{"formula": "gas-phase dissociative ionization e⁻ + HfF4(py) → HfF3(py) + F⁺ + 2 e⁻", "case": "py: pyridine", "xc": "ωB97M-V//ωB97X-D3(BJ)", "remark": "not checked against measurements", "reaction threshold energy from thermochemistry at 0 K [eV]": 24.10}
{"formula": "single Hf atom on freestanding 1H-MoS2 monolayer with two adjacent S column vacancies (four S atoms missing)", "xc": "r2SCAN+rVV10", "remark": "this method missed its lab check; a lower state that displaces an atom of the sheet isn't counted", "binding energy at the global-minimum site with respect to the free atom, positive if bound [eV]": 7.02, "energy relative to bulk Hf at its deepest site [eV]": -0.34, "energy at the most stable site relative to an adatom on the pristine sheet [eV]": -4.23}
{"formula": "clean Ru(0001) surface", "case": "bis(cyclopentadienyl)dimethylhafnium adsorbed on a full inhibitor layer of pyridine (bound by pyridine → pyridine*; 2.5 per nm²), less one molecule per cell,, 1.57 nm² cell", "xc": "optB88-vdW//r2SCAN+rVV10", "remark": "not checked against measurements", "adsorption energy of the intact molecule, negative when bound [eV]": -1.29}
{"formula": "hydrogenated amorphous silicon carbonitride (SiCN:H) with 39% H (modelled as Si36N22C28H54)", "case": "one Ne atom, at one cell's lowest site, centred 2.41 Å from the nearest atom of the undisturbed glass, closest contact Ne to H 2.54 Å", "xc": "r2SCAN+rVV10", "remark": "not checked against measurements; the glass is a bond-switching model", "dissolution energy (referenced to the free gas, negative if favorable) [eV]": -0.12, "ZPE term in the dissolution energy [eV]": 0.01}
{"formula": "thermal ALD of molybdenum on Mo(110) with Mo(PF3)6 as the precursor, followed by O2 and then CH3OH", "case": "doses: 10 Pa for 2 s then 100 Pa for 10 s then 100 Pa for 10 s, with 5 s purges", "xc": "a mean-field microkinetic model on r2SCAN+rVV10//rev-vdW-DF2 (worse than guessing on published processes)", "remark": "this model missed its lab check; saturation is unsure, as dense layers rebuild the surface; no growth of Mo, with solid MoO2 favoured; that may be false, as this functional puts deposition too far uphill", "net per-cycle Mo growth at 100 °C [atoms/nm²]": 0.00, "net per-cycle Mo growth at 200 °C [atoms/nm²]": 0.00}
{"formula": "GaN(0001), with OH on three in four of the top Ga atoms and H2O on the rest, after replacing 8.6 OH per nm² by Cl", "case": "reaction OH(surface) + HCl(g) → Cl(surface) + H2O(g), 1.05 nm² cell", "xc": "r2SCAN+rVV10", "remark": "not checked against measurements; a rebuilt layer, which a real surface needn't reach; the polar slab has an unscreened field; the starting surface has a lower form", "coverage-averaged reaction energy, 0 → this coverage [eV]": -0.26, "average reaction energy from 5.7 per nm² to this coverage [eV]": 0.11}
{"formula": "clean W(110) surface", "case": "reaction SiH3(nBu) → C4H11Si* + H* (by C-H scission; SiH3(nBu) = butylsilane), 1.13 nm² cell", "xc": "r2SCAN+rVV10", "dTS(C–H) of the bond cleaved in the reaction [Å]": 1.58, "lower bound on ν_imag of the transition state [1/cm]": 989}
{"formula": "HF-exposed hydroxylated m-ZrO2(-111) (starting surface 4.5 bridging OH/nm², HF uptake 6.0 per nm²)", "case": "reaction HF(g) → HF(surface, split or whole), 1.33 nm² cell", "xc": "r2SCAN+rVV10", "remark": "not checked against measurements; a rebuilt layer, which a real surface needn't reach", "coverage-averaged reaction energy, 0 → this coverage [eV]": -1.62, "average reaction energy from 4.5 per nm² to this coverage [eV]": -1.14}
{"formula": "amorphous InGaZnO_x (In/Ga/Zn molar ratio 2/3/1)", "case": "O atom (bonded to 1 In and 2 Ga; to 3 Ga without the defect; 3.26 Å from the defect) at interstitial H (charge -1; as a hydroxyl; nearest metals Zn at 2.5 Å, Ga at 2.5 Å, Ga at 2.6 Å, Ga at 2.8 Å and Ga at 3.2 Å)", "xc": "HSE06 on r2SCAN geometries", "remark": "such values missed their lab check; a learned potential made the glass; metals trap two of the electrons, and in HSE06 such forms are almost never as stable as charge +1", "¹⁷O quadrupole coupling C_Q (eQV_zz/h) [MHz]": 5.19}
{"formula": "4H-silicon carbide", "case": "chromium incorporated on the silicon sublattice, 4H polytype, charge +1, spin 1/2, on the hexagonal site of Si, about C1 symmetry, nucleus: Si with 4 C at 1.87 to 1.91 Å, 3.11 Å from the atom with the most spin", "xc": "DFT-HSE06", "local spin population from Voronoi analysis [electrons]": 0.010, "atomic s spin population ρs (PAW sphere) [electrons]": 0.003, "Np↑ − Np↓ in the atom's PAW sphere [electrons]": 0.006}
{"formula": "adsorbed HF splitting into F* and H* on Si-terminated MnP-type RhSi(011) (cell axes ordered b < a < c)", "xc": "r2SCAN+rVV10//rev-vdW-DF2", "remark": "not checked against measurements", "reaction energy at infinite separation of the adsorbed species [eV]": -1.77}
{"formula": "the gas-phase dissociation CoBr(CO)3 → CoBr(CO)2 + CO", "xc": "PBE0-D3(BJ)//ωB97X-D3(BJ)", "remark": "not checked against measurements; a ground state's spin is unsure", "BDE(0 K) [eV]": 1.00}
{"formula": "single Ir adatom on free-standing pristine graphene under 2% biaxial tensile strain", "case": "where it lands, in a periodic sheet of 72 atoms", "xc": "r2SCAN+rVV10", "work function of the atom-bearing side [eV]": 4.27}
{"formula": "MnP-type NiSi(010) with one Al adatom per surface cell", "case": "114 Å² surface cell", "xc": "r2SCAN + Boltzmann transport", "remark": "this method missed its lab check on pure metals", "diffuse scattering fraction 1 - p (0 for specular scattering)": 0.738, "current-direction-averaged slope of film resistivity versus inverse thickness per surface, thick-film limit [μΩ cm nm]": 16.00, "dρ/d(1/t) per surface in the thick-film limit, J ∥ [100] [μΩ cm nm]": 12.59, "dρ/d(1/t) per surface in the thick-film limit, J ∥ [001] [μΩ cm nm]": 19.41, "defect cross-section for diffuse scattering [Å²]": 39.2, "excess ρ·t over the clean surface for a normalized defect density of 1 nm⁻² [μΩ cm nm]": 8.51}
{"formula": "carbon", "sg": "Fd-3m", "case": "γ-line for a rigid shift of 1/6[11-2] on the (111) plane, in the glide set, under 3% compressive strain along the plane's normal, counting the work against that constant stress", "xc": "PBEsol on r2SCAN geometries", "remark": "not checked against measurements", "γus (normal relaxation only) [mJ/m²]": 6008, "γ-surface energy at the full slip vector, atoms relaxed only perpendicular to the slip plane [mJ/m²]": 498}
{"formula": "gas-phase dissociative ionization e⁻ + ZrCl2(OEt) → ZrCl2⁺ + OEt + 2 e⁻", "xc": "B2GP-PLYP-D3(BJ)//ωB97X-D3(BJ)", "remark": "not checked against measurements; a structure keeps a stray imaginary mode", "reaction threshold energy from thermochemistry at 0 K [eV]": 12.61}